According to HSE06, a Sn_Bi center in γ-BiB₃O₆ has a transition level above valence band (+1/0) of 1.42 eV, a transition level below conduction band (+1/0) of 3.51 eV, a transition level above valence band (0/-1) of 2.07 eV and a transition level below conduction band (0/-1) of 2.86 eV. At the r2SCAN+rVV10 with HSE06 band edges level, a V_Ca center in Sr₂CaP₂ in Ibam, #72 (remark: further charges may be stable) shows a transition level above valence band (+4/+3) of 0.01 eV, a transition level below conduction band (+4/+3) of 1.95 eV, a transition level above valence band (+3/+2) of 0.12 eV, a transition level below conduction band (+3/+2) of 1.84 eV, a transition level above valence band (+2/0) of 0.37 eV and a transition level below conduction band (+2/0) of 1.59 eV. At the PBE0 level, a Mg_Zr center in monoclinic ZrO₂ in P2₁/c, #14 (remark: the host may rearrange around Mg_Zr(+1)) shows a transition level above valence band (+1/0) of 1.04 eV. At the HSE06 level, As on B's site next to a vacancy of B in cubic BAs in F-43m shows a transition level above valence band (+1/0) of 0.30 eV, a transition level below conduction band (+1/0) of 1.53 eV, a transition level above valence band (0/-1) of 0.74 eV and a transition level below conduction band (0/-1) of 1.09 eV. According to r2SCAN with HSE06 band edges, O on F's site in Ca5(BO3)3F in Cm (remark: further charges may be stable) has a transition level above valence band (0/-1) of 1.79 eV and a transition level below conduction band (0/-1) of 4.25 eV. At the r2SCAN with HSE06 band edges level, S on Hg's site in Mg2HgS3 in Fdd2 (remark: further charges may be stable) shows a transition level above valence band (+2/+1) of 0.39 eV, a transition level below conduction band (+2/+1) of 2.36 eV, a transition level above valence band (+1/0) of 1.03 eV, a transition level below conduction band (+1/0) of 1.72 eV, a transition level above valence band (0/-2) of 1.97 eV and a transition level below conduction band (0/-2) of 0.77 eV. According to HSE06, the (O_P + N_P) complex in ZB InP has a transition level above valence band (+1/0) of 1.15 eV, a transition level below conduction band (+1/0) of 0.20 eV, a transition level above valence band (0/-1) of 1.24 eV and a transition level below conduction band (0/-1) of 0.12 eV. According to r2SCAN with HSE06 band edges, a V_Cu center in stannite Cu₂MgSnS₄ has a transition level above valence band (0/-1) of 0.11 eV and a transition level below conduction band (0/-1) of 1.37 eV. At the r2SCAN with HSE06 band edges level, a Hᵢ center in ABW-type RbAlSiO₄ shows a transition level above valence band (+1/-1) of 4.00 eV and a transition level below conduction band (+1/-1) of 2.25 eV. According to HSE06, a V_Zn center in ordered Mg₀.₅Zn₀.₅Te in I-42d, #122 (remark: further charges may be stable) has a transition level above valence band (-1/-2) of 0.90 eV and a transition level below conduction band (-1/-2) of 1.89 eV. According to r2SCAN with HSE06 band edges, a V_S center in BaYAuS₃ in Cmcm, #63 (frac. coords [0, 0.37, 0.55], Wyckoff symbol 8f) (remark: further charges may be stable; By its imaginary polar vibration the perfect crystal would distort at 0 K, and these numbers are for the undistorted form) has a transition level above valence band (+2/0) of 0.60 eV and a transition level below conduction band (+2/0) of 1.89 eV. According to HSE06, Sm replacing Cu in copper tin tungsten sulfide (Cu₆SnWS₈) in #216 (remark: further charges may be stable; 4f levels left out) has a transition level above valence band (+2/+1) of 0.66 eV, a transition level below conduction band (+2/+1) of 0.94 eV, a transition level above valence band (+1/0) of 1.22 eV and a transition level below conduction band (+1/0) of 0.39 eV. At the r2SCAN+rVV10 with HSE06 band edges level, an Al_Si center in ordered SiSe₀.₅S₁.₅ in Cm, #8 (remark: further charges may be stable) shows a transition level above valence band (0/-1) of 1.24 eV and a transition level below conduction band (0/-1) of 2.25 eV. At the HSE06 level, a B_O center in sapphire (Al₂O₃) (remark: further charges may be stable) shows a transition level above valence band (+3/+2) of 3.50 eV, a transition level below conduction band (+3/+2) of 4.59 eV, a transition level above valence band (+2/+1) of 4.28 eV, a transition level below conduction band (+2/+1) of 3.82 eV, a transition level above valence band (+1/0) of 4.79 eV and a transition level below conduction band (+1/0) of 3.30 eV. According to r2SCAN+rVV10 with HSE06 band edges, a V_N center in Cd(CH₄N₂S)₂(SCN)₂·2H₂O in P-1, #2 (lattice site 2i, frac. coords [0.31, 0.15, 0.08]) has a transition level above valence band (-2/-3) of 3.68 eV and a transition level below conduction band (-2/-3) of 1.05 eV. According to HSE06, a V_S center in Sr₂Zn₂O₂SeS in P3m1, #156 has a transition level above valence band (+2/0) of 1.64 eV, a transition level below conduction band (+2/0) of 1.46 eV, a transition level above valence band (0/-1) of 2.88 eV and a transition level below conduction band (0/-1) of 0.22 eV.